Calculated properties

Calculations on polar orthorhombic (Pca21) HfO2 with La on 12.5% of the cation sites and compensating vacancies on 3.12% of the O sites ((111) film at 0% biaxial strain, one quasi-random Hf28La4O62 cell, single domain, axis 1 the long one and 3 along the polarization as counted from fluorite) with DFT (LDA) (remark: not checked against measurements; the polar phase is strongly distorted) yield an elastic stiffness coefficient c11 (Voigt notation) of 344 GPa, an elastic stiffness coefficient c22 (Voigt notation) of 375 GPa, an elastic stiffness coefficient c33 (Voigt notation) of 381 GPa, an elastic stiffness coefficient c23 (Voigt notation) of 144 GPa, an elastic stiffness coefficient c13 (Voigt notation) of 141 GPa and an elastic stiffness coefficient c12 (Voigt notation) of 140 GPa.
With optB88-vdW//rev-vdW-DF2, we obtain for the surface step MoCl4* + Zn* → MoCl3* + ZnCl* on an Mo(110) slab carrying 14.3 preadsorbed Zn atoms per nm² (slab cell with a surface area of 1.12 nm²) (remark: the same calculation in rev-vdW-DF2 missed its lab check on clean surfaces' barriers; the clean surface's value is doubtful) a ΔETS relative to the clean surface (gas-phase reference for both) of 3.96 eV.
With DD-PBE0 on HSE06 geometries, we obtain for Cu on Ti's site in anatase TiO2 (space group I41/amd) (charge -1, spin 1, about D2d symmetry, nucleus: Ti with 6 O at 1.90 to 2.01 Å, 3.01 Å from the atom with the most spin, mean of 4 alike) a net spin within the atom's Voronoi cell of -0.003 electrons.
Calculations on clean p(2×2) Si(100) with tilted (buckled) surface dimers and adsorbed AlCl3 (molecularly adsorbed at 0.85 per nm²) with r2SCAN+rVV10 yield an E_def,surf of 0.58 eV, a deformation energy of the adsorbate of 1.66 eV, an interaction energy of the deformed adsorbate and surface of -4.45 eV, a non-local van der Waals contribution to the adsorption energy of -0.29 eV, an adsorption ΔZPE of 0.02 eV and a highest adsorbate harmonic frequency of 583 1/cm.
With DFT-PBEsol, we obtain for tetragonal (P42/nmc) HfO2 with Sr on 3.12% of the cation sites and compensating vacancies on 1.56% of the O sites (stress-free, one quasi-random Hf31SrO63 cell) (remark: not checked against measurements; the tetragonal cell is distorted, and is tetragonal only on average) a ⟨ε∞⟩ of 5.07.
Calculations on [Mn(C2H3N3)(H2O)5]2+ = [Mn(C2H2N3)(H2O)5]+ + H+ (aqueous) (ligand, in any protonation state: 1,2,4-triazole) with LC-ωPBE-D3(BJ)/SMD//B3LYP-D4 with no outer waters and a literature proton hydration energy (remark: the same calculation in ωB97M-V/SMD missed its lab check; the method's mean absolute error on like measurements is 4.1 log units) yield a −log₁₀ Ka (T = 25 °C) of 8.6.
With CCSD(T)//ωB97X-D3(BJ), we obtain for the electron-induced loss of a singly charged hydrogen cation from gas-phase IrH2Cl2 leaving neutral IrHCl2 and 2 free electrons (remark: not checked against measurements) a thermochemical threshold at 0 K of 16.33 eV.
Calculations on the reaction NbBr* → Nb* + Br* on Si-terminated NbSi2(10-12) with rev-vdW-DF2 (remark: this method puts whole depositions too far uphill; the surface itself rearranges) yield an energy change of the surface reaction, each species adsorbed on its own of 0.74 eV.
Calculations on the reaction Mo(N(CH3)2)2* → Mo(N(CH3)2)* + N(CH3)2* on Mo/N-terminated β-Mo2N(001) with rev-vdW-DF2 (remark: this method missed its lab check; the saddle has no imaginary mode on a rigid slab; an earlier saddle may be higher) yield an Ea from the adsorbed reactant of 1.11 eV.
Calculations on O on As's site with added H near the interface of Al2O3 on As-terminated In0.5Ga0.5As(001) (4.4 Å into the In0.5Ga0.5As from interface 1, the upper As-terminated (001) face of In0.5Ga0.5As against Al2O3) with HISS (remark: one site in one model; shallow levels aren't counted; its depth differs with its charge) yield a stable charge state q at EF = EV (In0.5Ga0.5As) of 2 e and a stable charge state at the CBM of In0.5Ga0.5As of 0.00 e.
Calculations on a freestanding 1.33-nm-thick (100)-oriented thin film of Rh (space group Fm-3m) (7 ML, T = 300 K, I ∥ [011]) with RPBE on rescaled r2SCAN geometries (remark: not checked against measurements) yield a Sharvin conductance per unit width with EF shifted by -0.2 eV of 32.2 G₀/nm, a Sharvin conductance per unit width with EF shifted by -0.1 eV of 30.8 G₀/nm, a Sharvin conductance per unit width with EF shifted by +0.1 eV of 30.3 G₀/nm and a Sharvin conductance per unit width with EF shifted by +0.2 eV of 30.9 G₀/nm.
With DFT-r2SCAN, we obtain for an interstitial helium atom at a (110)-oriented antiphase boundary in SiC (space group F-43m) (after a lateral shift from the ideal structure, charge state 0) (remark: not checked against measurements) a ΔE_seg, most favourable site in the fault, negative values favouring segregation of -0.324 eV.
With DFT-PBEsol, we obtain for an Au adatom on Al(111) (unreacted on the surface) (remark: the same calculation in r2SCAN+rVV10 missed its lab check) a binding energy relative to the free atom (positive = bound) of 3.77 eV.
With RPBE + a Boltzmann size-effect model, we obtain for FeB-type HfSi (space group Pnma) (averaged over orientations, single crystal with fully diffuse surfaces) (remark: not checked against measurements; its bulk resistivity comes from a calculation that missed its lab check) a thin-film resistivity at 295 K and 5 nm thickness of 49.2 μΩ-cm, a thin-film resistivity at 295 K and 10 nm thickness of 35.5 μΩ-cm, a thin-film resistivity at 295 K and 20 nm thickness of 27.9 μΩ-cm and a thin-film resistivity at 295 K and 50 nm thickness of 23.2 μΩ-cm.
With r2SCAN+rVV10, we obtain for one Zn atom on an otherwise adsorbate-free monoclinic ZrO2(-111) slab (remark: this method missed its lab check on metal adatoms) an adatom adsorption energy E_ads (gas-phase atom as zero, negative if bound) of -0.495 eV.
With LDA on r2SCAN+rVV10 geometries, we obtain for an unsupported 8-cation-layer (011) slab cleaved from ferroelectric o-Hf0.5Zr0.5O2 (Pca21) (polar axis c, Hf and Zr in alternate planes, at +3% biaxial strain, with 1 × (OH⁻ added on the positive face and H⁺ added on the negative face) per 40 Å² cell) (remark: not checked against measurements; rough, as the bare film leaves this phase) an E(products) − E(reactants) per pair of charges put on the faces when the bare slab takes up H2O of -1.223 eV.
Calculations on the second intermediate in the aqueous cleavage of the Si-N bond of Si(NH2)3-N(CH3)SiH3 (a cluster model of SiCN) by HF2⁻ (3 further explicit waters, etchant at 1 mol/L, associative path; at this point: adduct) with ωB97M-V/SMD//B3LYP-D4 yield a Si-N Wiberg bond order (bond to the leaving group) of 0.41, an IAO-derived charge of the silicon center of 1.77 e, an IAO atomic charge on the departing N atom of -0.82 e and a Wiberg bond index of the newly formed Si–F bond of 0.49.
With ωB97M-V/SMD//B3LYP-D4, we obtain for the second intermediate state on the reaction path for Ge–O bond rupture by HCl in water-solvated Ge(OH)F2-OGe(OH)3 (cluster model for GeO2) (3 further explicit waters, etchant at 1 mol/L, its parts already together, associative path; at this point: adduct) a Ge-O Wiberg bond order (bond to the leaving group) of 0.64, an IAO-derived charge of the germanium center of 1.65 e, an IAO atomic charge on the departing O atom of -0.95 e and a Wiberg bond index of the newly formed Ge–Cl bond of 0.71.
With LAK on r2SCAN geometries, we obtain for an O atom (bonded to 1 In, 1 Ga and 2 Zn; 2.87 Å from the defect) at an O vacancy (charge +2; the missing O was bonded to 1 In, 1 Ga and 2 Zn; nearest metals In at 2.3 Å, Zn at 2.4 Å, Zn at 2.5 Å, Ga at 2.8 Å and Zn at 3.4 Å) in amorphous InGaZnO4 of low density (5.24 g/cm³) (remark: such values missed their lab check; a learned potential made the glass) a ¹⁷O quadrupolar coupling constant C_Q of 3.10 MHz.
With rev-vdW-DF2//r2SCAN+rVV10, we obtain for the reaction [C5H7O2]* + Ru(EtCp)(dmpd) → dmpd* + [C5H7O2]Ru(EtCp) (Ru(EtCp)(dmpd) = (2,4-dimethylpentadienyl)(ethylcyclopentadienyl)ruthenium) at a full inhibitor layer of acetylacetone (enol) (bound by Hacac + NH2* → C5H7O2* + NH3; 3.4 per nm²), less one molecule per cell, on amorphous Si3N4, surface groups: 4.3 NH2/nm² + 4.3 NH/nm² (in-plane cell area 1.16 nm²) (remark: not checked against measurements; crowded by its periodic images; from a constrained structure, not a true saddle; its edge-sharing tetrahedra may be unusually reactive; one patch of a glass that a learned potential made; the slab has a lower form) a transition-state energy relative to the adsorbed state of 7.08 eV.
Calculations on Li and Hf co-doped wurtzite AlN (12.5% and 25% of cation sites, respectively) (zero stress, single Al30Hf12Li6N48 SQS, monodomain state) with DFT-r2SCAN (remark: the same calculation in r2SCAN+rVV10 missed its lab check) yield a d33 of 41.3 pm/V, a d31 of -14.1 pm/V, a d15 of -1.7 pm/V and a d33,f piezo coefficient of a clamped thin film (c-axis direction) of 20.34 pm/V.
With LC-ωPBE-D3(BJ)/SMD//B3LYP-D4 with no outer waters and a literature proton hydration energy, we obtain for H⁺ release from aqueous [Ce(HO2)2(H2O)5]⁺ to form dissolved [Ce(HO2)2(OH)(H2O)4] (ligand, in any protonation state: peroxide) (remark: the same calculation in ωB97M-V/SMD missed its lab check; the method's mean absolute error on like measurements is 4.1 log units) a −log₁₀ Ka (T = 25 °C) of 16.4.
With r2SCAN on r2SCAN+rVV10 geometries, we obtain for 2H-MoS2:P (P63/mmc, [P] = 7.7×10²⁰ cm⁻³, 2.08% of S sites) (non-SOC calculation, bulk layered phase, ordered array of charge-neutral dopants, undoped lattice constants from r2SCAN+rVV10) (remark: not checked against measurements) a free-hole-to-acceptor ratio p/NA of 1.
Calculations on F at an interstitial site in amorphous In-Ga-Zn oxide (In:Ga:Zn = 4:2:3 at. ratio) (fluoride site in the -1 state, F bound to 3 Zn (2.08, 2.19, 2.29 Å), EF at the CB edge, vs. ½F2) with DFT-HSE06 (remark: a learned potential made the glass; not checked against measurements; one site in one model) yield a charged-state formation energy (q = -1) of -2.96 eV.
With scalar-relativistic LDA, we obtain for a pair of neutral K and Se atoms in vacuum (lowest state found, E(AB) − E(A) − E(B)) (remark: not checked against measurements) an interatomic potential energy U(r) at r = 1.1 Å of 75.97 eV, an interatomic potential energy U(r) at r = 1.2 Å of 49.46 eV, an interatomic potential energy U(r) at r = 1.3 Å of 32.42 eV, an interatomic potential energy U(r) at r = 1.4 Å of 21.52 eV, an interatomic potential energy U(r) at r = 1.5 Å of 14.44 eV and an interatomic potential energy U(r) at r = 1.6 Å of 9.469 eV.
Calculations on the etch reaction HfF4(s) + 3 HI(g) → HfFI3(g) + 3 HF(g) of periodic bulk crystal of HfF4 (space group C2/c) with r2SCAN+rVV10 yield an overall reaction energy, normalised to the number of atoms removed of 3.70 eV.
With B2GP-PLYP-D3(BJ)//ωB97X-D3(BJ), we obtain for gaseous RuH3 (name: ruthenium trihydride) (remark: not checked against measurements; a ground state's spin is unsure) an adiabatic EA of 1.00 eV and a VDE of the anion of 1.00 eV.
With r2SCAN+rVV10, we obtain for a free-standing (111) film of 3 cation layers cut from polar orthorhombic (Pca21) HfO2 (polar axis c, with 4 H2O taken up on each face per 45 Å² cell) (remark: not checked against measurements) a parent bulk phase energy with the monoclinic (P21/c) bulk set to zero of 44.8 meV per cation.
Calculations on W on Sc's site at the antiphase boundary on (111) in Al3Sc (space group Pm-3m) (with a shift of 1/2[1-10]) with PBEsol on rescaled r2SCAN geometries (VASP) (remark: not checked against measurements; the reference site may not be converged) yield a segregation energy at the site closest to the fault plane (negative = bound) of -0.829 eV.
Calculations on the gas-phase dissociative ionization e⁻ + SiCl3I → SiCl2I⁺ + Cl + 2 e⁻ with ωB97M-V//ωB97X-D3(BJ) (remark: not checked against measurements) yield a thermochemical threshold at 0 K of 12.14 eV.
With PBE0-D3(BJ)//ωB97X-D3(BJ), we obtain for the gas-phase dissociative ionization e⁻ + c-C3H6 → C3H5⁺ (SMILES [CH]1CC1) (rearranged) + H + 2 e⁻ (parent molecule: cyclopropane) a thermochemical threshold at 0 K of 11.49 eV.
Calculations on the S_O–F_i complex in low quartz (SiO2) (q = 0, point group C1) with RPBE at r2SCAN's lattice yield a F–Si bond length at the defect of 1.626 Å.